Calculated properties

Formula; Space group; Theory; D(E) averaged from about 0.2 eV below to about 0.2 eV above EF [states/eV per atom]
IrAl7; #65; SG4; 0.327